{"formula": "the gas-phase ion-pair formation e⁻ + Rh(MeCp) → Rh⁺ + MeCp⁻ + e⁻", "xc": "ωB97M-V//ωB97X-D3(BJ)", "remark": "not checked against measurements; an atom's spin-orbit lowering may be too small", "thermodynamic threshold energy at 0 K [eV]": 8.70}
{"formula": "gas-phase dissociative electron attachment e⁻ + MgCp(SH) → Mg(SH) + Cp⁻", "xc": "ωB97M-V//ωB97X-D3(BJ)", "remark": "not checked against measurements", "thermodynamic threshold energy at 0 K [eV]": 1.84}
{"formula": "the gas-phase dissociative electron attachment e⁻ + BCl3 → BCl2 + Cl⁻", "xc": "CCSD(T)//ωB97X-D3(BJ)", "remark": "not checked against measurements", "thermodynamic threshold energy at 0 K [eV]": 1.52}
{"formula": "gas-phase dissociative electron attachment e⁻ + GeH2Ph → GeH2⁻ + Ph", "xc": "B2GP-PLYP-D3(BJ)//ωB97X-D3(BJ)", "remark": "not checked against measurements", "thermodynamic threshold energy at 0 K [eV]": 1.72}
{"formula": "gas-phase dissociative ionization e⁻ + 1,3-C4H6 → CH2CHCHCH + H⁺ + 2 e⁻", "case": "parent molecule: 1,3-butadiene", "xc": "r²SCAN-D4//ωB97X-D3(BJ)", "thermodynamic threshold energy at 0 K [eV]": 18.15}
{"formula": "the gas-phase dissociative ionization e⁻ + TiH3Cl → TiH2Cl⁺ (rearranged) + H + 2 e⁻", "xc": "B2GP-PLYP-D3(BJ)//ωB97X-D3(BJ)", "remark": "not checked against measurements", "thermodynamic threshold energy at 0 K [eV]": 9.62}
{"formula": "dissociative (e,2e) reaction of gas-phase SnClBr₂ leading to neutral SnBr₂ and the Cl⁺ ion", "xc": "B2GP-PLYP-D3(BJ)//ωB97X-D3(BJ)", "remark": "not checked against measurements", "thermodynamic threshold energy at 0 K [eV]": 14.73}
{"formula": "reaction SiF(OH)₂(g) + e⁻ → Si(OH)₂(g) + F⁻(g)", "xc": "CCSD(T)//ωB97X-D3(BJ)", "remark": "not checked against measurements", "thermodynamic threshold energy at 0 K [eV]": 1.20}
{"formula": "dissociative electron capture by Ge(SiH₃) to form Ge + SiH₃⁻ in the gas phase", "xc": "ωB97M-V//ωB97X-D3(BJ)", "remark": "not checked against measurements; an atom's spin-orbit lowering may be too small", "thermodynamic threshold energy at 0 K [eV]": 0.91}
{"formula": "the gas-phase dissociative ionization e⁻ + In(CF3) → In + CF3⁺ + 2 e⁻", "xc": "B2GP-PLYP-D3(BJ)//ωB97X-D3(BJ)", "remark": "not checked against measurements", "thermodynamic threshold energy at 0 K [eV]": 11.50}
{"formula": "gas-phase dissociative electron attachment e⁻ + WO2Me → WO2 + CH3⁻", "xc": "r²SCAN-D4//ωB97X-D3(BJ)", "remark": "not checked against measurements", "thermodynamic threshold energy at 0 K [eV]": 3.47}
{"formula": "gas-phase ion-pair formation e⁻ + acac → CH3C(O)CHCO⁻ + CH3⁺ + e⁻", "case": "parent molecule: the neutral radical of the acetylacetonato ligand", "xc": "CCSD(T)//ωB97X-D3(BJ)", "remark": "not checked against measurements", "thermodynamic threshold energy at 0 K [eV]": 10.32}
{"formula": "the gas-phase dissociative electron attachment e⁻ + Si(NHMe) → Si⁻ + NHMe", "xc": "CCSD(T)//ωB97X-D3(BJ)", "remark": "not checked against measurements", "thermodynamic threshold energy at 0 K [eV]": 2.75}
{"formula": "gas-phase dissociative ionization e⁻ + n-C4F9 → 1-C4F8 + F⁺ + 2 e⁻", "case": "parent molecule: nonafluorobutyl radical", "xc": "ωB97M-V//ωB97X-D3(BJ)", "remark": "not checked against measurements", "thermodynamic threshold energy at 0 K [eV]": 19.86}
{"formula": "the gas-phase dissociative ionization e⁻ + HfBr(NMe2)2 → HfBr(NMe2)⁺ + NMe2 + 2 e⁻", "xc": "PBE0-D3(BJ)//ωB97X-D3(BJ)", "remark": "not checked against measurements", "thermodynamic threshold energy at 0 K [eV]": 10.30}
{"formula": "dissociative (e,2e) reaction of gas-phase SiFClI leading to neutral SiFI and the Cl⁺ ion", "xc": "CCSD(T)//ωB97X-D3(BJ)", "remark": "not checked against measurements", "thermodynamic threshold energy at 0 K [eV]": 15.69}
{"formula": "reaction SiFBr(g) + e⁻ → SiBr(g) + F⁻(g)", "xc": "ωB97M-V//ωB97X-D3(BJ)", "remark": "not checked against measurements", "thermodynamic threshold energy at 0 K [eV]": 3.00}
{"formula": "the gas-phase ion-pair formation e⁻ + CHF2O → HCOF⁺ + F⁻ + e⁻", "case": "parent molecule: difluoromethoxy radical", "xc": "PBE0-D3(BJ)//ωB97X-D3(BJ)", "remark": "not checked against measurements", "thermodynamic threshold energy at 0 K [eV]": 10.14}
{"formula": "gas-phase dissociative electron attachment e⁻ + MoO(OMe)2 → MoO(OMe)⁻ + OCH3", "xc": "ωB97M-V//ωB97X-D3(BJ)", "remark": "not checked against measurements; a ground state's spin is unsure", "thermodynamic threshold energy at 0 K [eV]": 2.83}
{"formula": "the gas-phase dissociative ionization e⁻ + ReOCl3 → ReOCl2 + Cl⁺ + 2 e⁻", "xc": "PBE0-D3(BJ)//ωB97X-D3(BJ)", "remark": "not checked against measurements", "thermodynamic threshold energy at 0 K [eV]": 16.19}
{"formula": "gas-phase DEA reaction e⁻ + CHF₂CHF₂ → CHF₂⁻ + CHF₂", "case": "parent molecule: 1,1,2,2-tetrafluoroethane", "xc": "PBE0-D3(BJ)//ωB97X-D3(BJ)", "remark": "not checked against measurements", "thermodynamic threshold energy at 0 K [eV]": 3.31}
{"formula": "gas-phase dissociative ionization e⁻ + Nb(OMe) → Nb + OCH3⁺ (rearranged) + 2 e⁻", "xc": "PBE0-D3(BJ)//ωB97X-D3(BJ)", "remark": "not checked against measurements", "thermodynamic threshold energy at 0 K [eV]": 11.40}
{"formula": "gas-phase dissociative electron attachment e⁻ + BCl(OEt) → BCl⁻ + OEt", "xc": "r²SCAN-D4//ωB97X-D3(BJ)", "remark": "not checked against measurements; a structure keeps a stray imaginary mode", "thermodynamic threshold energy at 0 K [eV]": 4.12}
{"formula": "the gas-phase dissociative electron attachment e⁻ + Ge(OMe)2 → Ge(OMe) + OCH3⁻", "xc": "ωB97M-V//ωB97X-D3(BJ)", "remark": "not checked against measurements", "thermodynamic threshold energy at 0 K [eV]": 2.45}